Computed values

formula & system & functional & remark & in-plane lattice-mismatch strain via basal parameter a (negative if compressive) [%] & in-plane strain imposed via lattice parameter c (positive = tensile) [%] \\
\hline
rutile TiO2 with 2 Ti replaced by Y and 1 oxygen vacancy in a supercell of 8 formula units & lowest arrangement found, (110) film clamped to the lattice of SnO2, space group Imm2 & r²SCAN+rVV10 & not checked against measurements; for one orientation of the dopants; the film keeps a shear from its dopants' order & 0.20 & 2.05 \\
rutile TiO2 with 2 Ti replaced by Ga and 1 oxygen vacancy in a supercell of 8 formula units & film orientation: (110), in-plane lattice: clamped to SnO2, space group: P1, configuration: lowest in energy found & DFT-PBEsol & not checked against measurements; for one orientation of the dopants; the film keeps a shear from its dopants' order & 3.81 & 8.21 \\
rutile TiO2 with 2 Ti replaced by Sc and 1 oxygen vacancy in a supercell of 8 formula units & film orientation: (101), in-plane lattice: clamped to RuO2, space group: P1, configuration: lowest in energy found & DFT-PBEsol & not checked against measurements; the film keeps a shear from its dopants' order & -3.88 & 1.66 \\